crystal & case & functional & remark & result \\
\hline
a Ge dangling bond (backed by three Ge) near the interface of GeO2 on Ge(001) & 0.9 Å into the Ge from interface 1, total charge 0, reaction: Ge• + HCl → Ge-Cl + H & HSE06 & one path at one site in one model; an end point may not be fully relaxed; may include a change elsewhere in the stack; not checked against measurements & initial-state energy, EIS, with the lone neutral dangling bond and HCl in the gas phase as the energy zero 0.65 eV; energy of the transition state with respect to the neutral dangling bond plus free HCl 2.20 eV; final-state energy relative to the isolated neutral dangling bond and gas-phase HCl 1.88 eV; total-energy change from separated reactants to separated products 1.81 eV \\
silicon dangling bond back-bonded to three carbon atoms near the interface of Al2O3 with the (0001) face of 4H-SiC & 0.8 Å into the 4H-SiC from interface 1, the Si face, (0001), of 4H-SiC against Al2O3, total charge 0, reaction: Si• + HCl → Si-Cl + H & r²SCAN+rVV10 & one path at one site in one model; the start was held apart, and is no minimum; not checked against measurements & initial-state energy, EIS, with the lone neutral dangling bond and HCl in the gas phase as the energy zero 0.60 eV \\